DFT results

rev-vdW-DF2 predicts that a single Sn atom adsorbed on monolayer MoS2 (unreacted with the surface) (remark: the same calculation in r2SCAN+rVV10 missed its lab check; the program warned about an electronic state) has an adatom adsorption energy vs. free atom, sign chosen so that positive means bound of 1.21 eV. transition-state theory on r²SCAN+rVV10 gives the reaction SiMe2Cl2 → SiC2H6* + Cl* + Cl* (SiMe2Cl2 = dichlorodimethylsilane) on bare W(110) (1.13 nm² cell, gas at 10 Pa) (remark: this method missed its lab check on sticking probabilities; with estimated vibrations) a log10(net TOF / s⁻¹) at 150 °C, without competing reactions of 4.1, a log10(net TOF / s⁻¹) at 250 °C, without competing reactions of 3.5, a log10(net TOF / s⁻¹) at 350 °C, without competing reactions of 3.0 and a log10(net TOF / s⁻¹) at 450 °C, without competing reactions of 2.6.